First-principles data

- LiEu2NiN2 in Pmmm: DFT-r2SCAN shear modulus G 44 GPa, E 113 GPa
- Cs3RbSn4 in Cc: DFT-HSE06 calculated direct band gap 1.53 eV
- Cs2PtHg in Fm-3m: GLLB-SC calculated ΔEg (smallest vertical gap minus band gap, GLLB-SC) 0.00 eV
- ScMnCoRh in F-43m: DFT-r2SCAN ΔHf -0.5 eV atom⁻¹
- Zr2Ti2MoCu in P4/mmm: DFT-r2SCAN volume per atom 18 A^3/atom
- BiMnO3 in P21/c: r2SCAN+U largest site-resolved magnetic moment 3.98 Bohr magnetons, net magnetization 0.76 T, ferromagnetic stabilization energy relative to the lowest competing magnetic order 17 meV per magnetic atom; vs experiment: BiMnO3 (monoclinic perovskite, C2): ordered moment 3.2 μB (for Mn, 20 K, neutron powder diffraction); BiMnO3 (monoclinic perovskite, C2/c): saturation moment per atom 0.72 μB
- CrSb2 in Pnnm: DFT-PBE density ρ 7.10 g/cc, cohesive energy per atom 3.12 eV atom⁻¹, DOS at EF 0.10 per eV per atom; vs experiment: density 7.24 g/cm³ (loellingite)
- Li2GeIrO6 in R3: DFT-r2SCAN (remark: the magnetic order is undecided) largest site-resolved magnetic moment 1.06 Bohr magnetons, net magnetization 0.00 T
- YMnNi in P2_1/m: DFT-r2SCAN density ρ 6.01 g/cc, cohesive energy per atom 4.25 eV atom⁻¹, DOS at EF 0.529 per eV per atom
- Li9Sm3Zn4 in P4/mmm: DFT-r2SCAN volume per atom 21 A^3/atom
- Sr2SiO3(CO3) in P21: DFT-r2SCAN density ρ 3.79 g/cc, energy above the convex hull of competing phases 49 meV atom⁻¹, cohesive energy per atom 6.11 eV atom⁻¹
- NaCd2InTe4 in I-4: DFT-HSE06 calculated Eg 1.6 eV
- double perovskite La2FeCrO6 in R-3: r2SCAN+U total magnetic moment per atom 0.2 Bohr magnetons per atom
- CaY2Te4 in R-3m: DFT-PBE volume per atom 36 A^3/atom
- Hg3Ga2S2Cl8 in P-3m1: DFT-PBE calculated Eg 2.8 eV
- RbCuSb2Se3S in Cmcm: r2SCAN+rVV10 bulk modulus 44 GPa